Simulation summary

harmonic transition-state theory on optB88-vdW//rev-vdW-DF2 predicts that the reaction Ru(C6H6)(tmm)* → Ru(cyclo[CCHCHCHCHCH])(tmm)* + H* on Ru(0001) precovered with 10.1 H per nm² (1.59 nm² cell, tmm: trimethylenemethane) (remark: the same calculation in rev-vdW-DF2 missed its lab check on clean surfaces' barriers; the barrier may be too high, as the path starts above the reactants' lowest state; the search may have missed a lower arrangement of the layer; may be too fast, as any rise to the separated fragments isn't counted) has a log10 of the forward rate constant in s⁻¹ (200 °C) of 6.5, a log10 of the forward rate constant in s⁻¹ (300 °C) of 7.6 and a log10 of the forward rate constant in s⁻¹ (400 °C) of 8.4. harmonic transition-state theory on RPBE//rev-vdW-DF2 predicts that the reaction Cu(Me-amd)* → Cu* + Me-amd* on Al/Cu-terminated θ-CuAl2(101) (Me-amd: N,N'-dimethylacetamidinate) has a log10 of the forward rate constant in s⁻¹ (200 °C) of 7.3, a log10 of the forward rate constant in s⁻¹ (300 °C) of 8.1, a log10 of the forward rate constant in s⁻¹ (400 °C) of 8.7, a log10 of the backward rate constant in s⁻¹ (300 °C, per site at unit coverages) of 8.1 and a log10 of the reaction probability per collision from the gas (300 °C) of 0.0.